Simulation summary

We ran rev-vdW-DF2 on the reaction Al(iPr-amd)I* → AlI* + iPr-amd* on Al/Cu-terminated θ-CuAl2(101) (iPr-amd: N,N'-diisopropylacetamidinate) and found that its stretched Al-N bond length in the TS geometry (bond breaking) is 2.67 angstrom, its modulus of the imaginary harmonic frequency of the transition structure on a rigid slab is 121 cm-1, its net charge on the adsorbate at the saddle point (Bader partitioning) is -0.79 e and its ΔE_ZPE‡ for the forward reaction is 0.00 eV.
When the reaction MoO2Cl2* → MoOCl2* + O* on Si-terminated Mo3Si(110) precovered with 17.7 Mo per nm² (1.35 nm² cell) is calculated with r2SCAN+rVV10//rev-vdW-DF2 (remark: the same calculation in rev-vdW-DF2 missed its lab check on clean surfaces' barriers; the barrier may be far too high, as the path may not begin at the reactant's lowest pose; the clean surface's value is doubtful), the change in transition-state energy from the clean surface, with both energies relative to the gas is -5.12 eV.
We ran r2SCAN on HSE06 geometries on C on O's site next to Ga on In's site in bixbyite In2O3 (space group Ia-3) (charge +3, spin 1/2, on the In site with 6 O at a mean 2.19 Å, about C1 symmetry, nucleus: O with 4 In at 2.13 to 2.34 Å, 2.13 Å from the atom with the most spin) (remark: probably depends on the cell's size) and found that its nuclear quadrupole coupling constant of ¹⁷O is 3.16 MHz and its local spin population from Voronoi analysis is 0.033 electrons.
When scission of surface-bound CHC(C)CHCHC into surface-bound CHCCHCHC and a carbon adatom on the Al termination of Ni₂Al₃(101̄1) is calculated with rev-vdW-DF2 (remark: this method missed its lab check), the forward activation barrier from the adsorbed reactant is 1.04 eV.
When an O atom (bonded to 1 In and 2 Ga; 3.90 Å from the defect) at an O vacancy holding one H (charge -1; as H on metal; the missing O was bonded to 2 In, 1 Ga and 1 Zn; nearest metals In at 1.7 Å, Ga at 2.0 Å, In at 2.4 Å, Zn at 2.7 Å and Zn at 3.4 Å) in amorphous InGaZnO4 of low density (4.75 g/cm³) is calculated with LAK on r2SCAN geometries (remark: such values missed their lab check; a learned potential made the glass; it may ionize in a larger cell; metals trap two of the electrons, and in HSE06 such forms are almost never as stable as charge +1), the oxygen-17 quadrupolar coupling C_Q is 4.57 MHz.
When an O atom (in Cl2OS; bonded to S, and to Si of the surface) of reacted SOCl2 (turned into CH3Cl2OS (with CH3 from the slab, on Si)) on α-cristobalite SiO₂(101) with OSiMe3 and OH coverages of 2.4 and 2.4 nm⁻² (coverage = 0.61/nm2) is calculated with HSE06 ΔSCF on r2SCAN+rVV10 geometries (remark: not checked against measurements; one of several forms of this termination; other products may be lower), the O 1s binding energy minus that of O bonded to S in gaseous SOCl₂ is -2.53 eV.
When an O atom (bonded to 2 Ga and 1 Zn; 3.71 Å from the defect) at interstitial H (charge -1; as H on metal; nearest metals Ga at 1.7 Å, Ga at 1.9 Å, Ga at 2.7 Å, Ga at 3.3 Å and Ga at 3.4 Å) in amorphous Ga-Zn-O with Ga:Zn = 5:1 is calculated with r2SCAN (remark: such values missed their lab check; a learned potential made the glass; usually not the lowest form at this charge), the oxygen-17 quadrupolar coupling C_Q is 5.75 MHz and the electric field gradient asymmetry parameter is 0.26.
When an O vacancy neighboring a Hf-on-Y substitution in cubic Y₂O₃ (space group Ia3̄) (charge -1, on the Y site with 6 O at 2.25 to 2.33 Å, atom: Hf with 5 O at 2.07 to 2.39 Å, part of the defect) is calculated with r2SCAN (remark: the vacancy's electrons may be shared out unevenly), the ground-state Bader charge of Hf is 1.58 e.